compound; symmetry; system; method; e²qQ/h of ⁷³Ge [MHz]; net unpaired spin inside the atomic Voronoi polyhedron [electrons]
rutile GeO2; P42/mnm; Co on Ge's site, charge -2, spin 3/2, about D2h symmetry, nucleus: Ge with 6 O at 1.81 to 1.96 Å, 3.4 Å from the atom with the most spin, mean of 4 alike; r2SCAN on HSE06 geometries; -12.0; 0.002